First-principles data

face-centered cubic Ti, neutral titanium vacancy, 36-atom supercell, referenced to the pure elements / DFT-PBEsol / defect formation energy 2.14 eV [measured: Ti (P63/mmc): vacancy formation energy = 1.27 eV]
monoclinic HfGeO4 (C2/c), neutral hafnium vacancy, 24-atom supercell, referenced to the pure elements / PET-OMat-S (machine-learned potential) / defect formation energy 15.22 eV
trigonal AuCdSn2 (P-3m1), neutral hydrogen at an interstitial site, 36-atom supercell, referenced to the pure elements / DFT-PBEsol / defect formation energy 0.62 eV
trigonal HfTa2C3 (P-3m1), neutral tantalum vacancy, 24-atom supercell, referenced to the pure elements / DFT-PBE / defect formation energy 5.39 eV
trigonal Sn5SiGe6 (P31m), neutral tin vacancy (site 2 of 2), 36-atom supercell, referenced to the pure elements / revTPSS (remark: doubtful: it includes the strain energy of another functional's geometry) / defect formation energy 1.62 eV
rock salt TaC (Fm-3m), neutral carbon vacancy, in the carbon-rich limit, using a cell of 32 atoms / DFT-PBE (remark: doubtful: it includes the strain energy of another functional's geometry) / defect formation energy 0.83 eV
trigonal WMoSe2Te2 (P3m1), neutral tellurium antisite on the selenium site (next to 3 W), 24-atom supercell, referenced to the pure elements / LAK (remark: doubtful: it includes the strain energy of another functional's geometry) / defect formation energy 0.99 eV
monoclinic GaAl6P7 (Cm), neutral phosphorus vacancy (site 6 of 7), 42-atom supercell, referenced to the pure elements / DFT (LDA) (remark: doubtful: it includes the strain energy of another functional's geometry) / defect formation energy 4.24 eV
orthorhombic Ru2Cl3Br3 (Amm2), neutral ruthenium antisite on the chlorine site (site 1 of 2), 32-atom supercell, referenced to the pure elements / PET-OMat-S (machine-learned potential) (remark: doubtful: it includes the strain energy of another functional's geometry) / defect formation energy 4.93 eV
monoclinic CoAuSi4 (C2/m), neutral silicon antisite on the gold site, (10-10) biaxial strain ε = -0.8% (indexed on the ordered crystal's axes), 24 atoms per cell, elemental reference states / MACE-MPA-0 (machine-learned potential) / defect formation energy 0.50 eV
rhombohedral ScIn2GaO6 (R3), neutral gallium antisite on the indium site (site 2 of 2), 40-atom supercell, referenced to the pure elements / RPBE (remark: doubtful: it includes the strain energy of another functional's geometry) / defect formation energy -0.48 eV
trigonal TaNbC (P3m1), neutral carbon vacancy, 27-atom supercell, referenced to the pure elements / PW91 (remark: doubtful: it includes the strain energy of another functional's geometry) / defect formation energy 2.92 eV
WO3 (P4/mmm), neutral W vacancy, under -1% of biaxial strain in the (001) plane, 32-atom cell, W-rich / DFT-PBEsol (remark: doubtful) / defect formation energy 17.80 eV
triclinic GaAl5As4Sb2 (P1), neutral gallium antisite on the antimony site (next to 3 Al and 1 Ga), 24-atom supercell, referenced to the pure elements / PBE+D3(BJ) (remark: doubtful: it includes the strain energy of another functional's geometry) / defect formation energy 1.54 eV
rhombohedral ScTaC2 (R-3m), neutral nitrogen at an interstitial site, 28-atom supercell, referenced to the pure elements / MACE-MPA-0 (machine-learned potential) / defect formation energy 1.81 eV
hexagonal MoN (P63/mmc), neutral nitrogen vacancy, in the molybdenum-rich limit, using a cell of 32 atoms / PET-OMat-S (machine-learned potential) / defect formation energy 0.25 eV
tetragonal YSc2InN4 (I-4m2), neutral yttrium vacancy, 32-atom supercell, referenced to the pure elements / PW91 (remark: doubtful: it includes the strain energy of another functional's geometry) / defect formation energy 8.79 eV
trigonal InGa3Al2N6 (P3m1), neutral lithium at an interstitial site, 36-atom supercell, referenced to the pure elements / PBE+D4 (remark: doubtful: it includes the strain energy of another functional's geometry) / defect formation energy 1.54 eV
fcc Pt, neutral oxygen at an interstitial site, 27-atom supercell, referenced to the pure elements / DFT-r2SCAN (remark: doubtful) / defect formation energy 2.11 eV
tetragonal Au2ClBr (I41md), neutral chlorine antisite on the bromine site, (001) biaxial strain ε = -2.4%, 32-atom cell, relative to the pure elements / DFT-PBE / defect formation energy -0.12 eV
tetragonal TaZrCu (I4mm), neutral tantalum antisite on the zirconium site, 27-atom supercell, referenced to the pure elements / DFT-PBEsol / defect formation energy 0.31 eV
CdZn2S3 (P3m1), neutral S vacancy (site 6 of 6), 36-atom cell, from the pure elements / DFT-PBEsol (remark: doubtful: it includes the strain energy of another functional's geometry) / defect formation energy 3.47 eV
Sn3Si5 (Cmm2), neutral Sn vacancy (next to 3 Si and 1 Sn), 32-atom cell, Si-rich / PET-OMat-S (machine-learned potential) / defect formation energy 2.24 eV
monoclinic Si2GeO6 (C2), neutral silicon antisite on the germanium site, 36-atom supercell, referenced to the pure elements / MACE-MPA-0 (machine-learned potential) / defect formation energy -3.56 eV